r2SCAN predicts that an O atom (of a hydroxyl; neighbours Ga at 1.88 Å (which has 4 O), In at 2.24 Å (6 O), Zn at 2.25 Å (5 O); H at 1.001 Å; 1.0 Å from the defect) at interstitial H (charge +1; as a hydroxyl; nearest metals Ga at 2.3 Å, Ga at 2.7 Å, Zn at 2.7 Å, In at 2.8 Å and Zn at 3.0 Å) in amorphous InGaZnO4 (cooled at 270 K/ps) (remark: not checked against measurements; a learned potential made the glass; without the cell's charged background, about 0.2 eV higher per unit of positive charge; with the core hole its sign may differ) has an initial-state O 1s core-level binding energy shift relative to the O average in the defect-free film of 1.45 eV and an initial-state O 1s core-level binding energy shift relative to the same atom in the defect-free structure of 1.72 eV.